DFT results

compound & space group & case & functional & volume [Å³/atom] \\
\hline
MgZrF6 & P4/mmm, tetragonal & +1.6% (001) biaxial strain & PBE0 & 17.3 \\
Mg2CoPN4 & I-42m, tetragonal & - & MACE-MPA-0 (machine-learned potential) & 11.0 \\